fragmentation of gas-phase IrCl(CO)⁺ to CO⁺ and neutral IrCl by ωB97M-V//ωB97X-D3(BJ) (remark: not checked against measurements) -> energy of dissociation at 0 K 7.38 eV
gas-phase dissociation TiF4(SMe2)⁺ (in loosely held pieces) → TiF4⁺ + Me2S by ωB97M-V//ωB97X-D3(BJ) (remark: not checked against measurements) -> energy of dissociation at 0 K 6.04 eV